At the PBE0-D3(BJ)//ωB97X-D3(BJ) level, the gas-phase dissociation ScCp2H → ScCpH + Cp (remark: not checked against measurements) shows a BDE(0 K) of 4.34 eV.
According to B2GP-PLYP-D3(BJ)//ωB97X-D3(BJ), the gas-phase dissociation VO(OEt)3 → VO(OEt)2 + OEt (remark: not checked against measurements; a structure keeps a stray imaginary mode) has a BDE(0 K) of 4.10 eV.
At the PBE0-D3(BJ)//ωB97X-D3(BJ) level, the gas-phase dissociation SbMe2(OSiMe3) → SbMe(OSiMe3) + CH3 (remark: not checked against measurements) shows a BDE(0 K) of 2.48 eV.
According to CCSD(T)//ωB97X-D3(BJ), the gas-phase dissociation TaEtCl3 → TaCl3 + C2H5 (remark: not checked against measurements; a ground state's spin is unsure) has a BDE(0 K) of 2.65 eV.